First-principles data

Formula; Symmetry; System; Theory; Remark; Result
orthorhombic S4 Sn1 V1 (1 1 0) surface; Imma; film thickness 4.9 Å; PBEsol; doubtful; spin polarization P close to the Fermi level 10.51 %
orthorhombic La3 Ru1; Pnma; -; r2SCAN; -; mean density of states in a window of roughly ±0.4 eV centred on E_F 1.064 states/eV per atom
ScTlGeCl6; P312; (11-20) surface, 10.0 Å film; r2SCAN; -; electron affinity 3.57 eV
monoclinic Cl9 Cs4 In2 Se1; Cm; dopants on mutually distant sites; SCAN0; doubtful; calculated maximum gap around the Fermi energy 2.639 eV
Mg2Si; Pnma; Ga substituting for Si, 1 in 16; MACE-MPA-0 (machine-learned potential); -; substitution energy E_sub -0.12 eV
Ta2PdSe6; C2/m; neutral Pd-on-Se antisite (site 3 of 3), 27-atom cell; r²SCAN+rVV10; doubtful: the average over energy may be far from the value at the Fermi level itself, and can even change the other way; mean density of states in a window of roughly ±0.4 eV centred on E_F 0.189 states/eV per atom
scheelite-type SrMoO4; I41/a; H substituting for O, 6.25% H; r2SCAN; doubtful: differences from other cells or methods may come from unequal k-meshes, smearings or other settings; maximum atom-resolved spin moment 0.448 μ_B
monoclinic Cl6 Hg3 Se2 Zr1; P21/c; neutral mercury-site vacancy (site 2 of 2), 24-atom host supercell; LDA; -; "net μ_spin per cell 2 μ_B; maximum atom-resolved spin moment 0.447 μ_B"
tetragonal As1 Ba1 F1 Mg1 (1 0 0) surface; P4/nmm; film thickness 10.9 Å; r2SCAN; -; surface energy σ 0.82 J/m^2
Ti2Ag3; I4/mmm; -; PBEsol; -; mean atomic volume 16.6 Å^3/atom
tetragonal Cu1 Sb2 Sm1 (1 0 0) surface; P4/nmm; film thickness 4.3 Å; PBEsol; -; "mean nearest-neighbour distance 2.745 Å; vertical distance between the film's topmost and bottommost nuclei 2.995 Å; closest atom–atom distance 2.574 Å"
monoclinic Bi1 La1 O2 Se1; P21/m; -; HSE12s; -; conduction-band effective mass 0.76 m₀